{"compound": "hexagonal ZrMoS4", "space_group": "No. 187", "system": "neutral point defect V_{S} (next to 3 Mo), 24-atom cell", "method": "PBE+D3(BJ)", "remark": "doubtful", "density of states within about 0.4 eV of the Fermi level [states/eV per atom]": 0.343}
{"compound": "tetragonal GeSi2C2Sn", "space_group": "No. 119", "system": "point defect P_{Sn}, 1 in 5", "method": "LDA", "density of states within about 0.4 eV of the Fermi level [states/eV per atom]": 0.122}
{"compound": "Ga3P2Sb", "space_group": "P3m1", "system": "neutral P vacancy (site 2 of 2), 24-atom cell", "method": "GGA-PBEsol", "density of states within about 0.4 eV of the Fermi level [states/eV per atom]": 0.141}
{"compound": "beta1-Cu3Al", "system": "point defect Co_{Cu} (next to 4 Al and 4 Cu), 1 in 24", "method": "LDA", "remark": "doubtful: the k-mesh, or the interpolation on it, may be too coarse", "density of states within about 0.4 eV of the Fermi level [states/eV per atom]": 0.278}